Simulation summary

- CoSc5(100) surface (space group C2/m), 5.1 Å thick layer: hybrid DFT (HSE06) density of electronic states g(E) within roughly 0.2 eV on either side of the Fermi level 0.920 states/eV per atom